Formula; Case; Method; Remark; Result
amorphous InGaZnO4 with a low mass density of 4.75 g cm⁻³; "O atom (bonded to 2 In and 1 Ga; 2.71 Å from the defect) at an O vacancy holding two H (charge +2; as one H on metal and a hydroxyl; the missing O was bonded to 2 In and 1 Ga; nearest metals Ga at 1.7 Å, In at 2.0 Å, In at 2.4 Å, Ga at 3.3 Å and Zn at 3.8 Å)"; HSE06 on r2SCAN geometries; "such values missed their lab check; a learned potential made the glass"; quadrupole coupling C_Q of ¹⁷O 5.55 MHz
Sc-substituted ZnO in the zinc blende structure, 4.17% of cation sites, charge-balanced by empty cation sites (2.08% of cation sites); fully relaxed, single Zn45Sc2O48 SQS; HSE06 on r2SCAN+rVV10 geometries; not checked against measurements; "highest filled level relative to the wurtzite phase's (aligned at the anions) -0.01 eV; lowest empty level relative to the wurtzite phase's (aligned at the anions) -0.12 eV"